Crystal	Space group	Method	Formation energy [eV per atom]
ScTiO	P4/nmm, no. 129	r2SCAN	-2.12
Ag2ReCl6	R-3, no. 148	r2SCAN+rVV10	-0.83
Ta5Al3C	P63/mcm, no. 193	r2SCAN	-0.41
Fe5Co2	R-3m, no. 166	r2SCAN	-0.15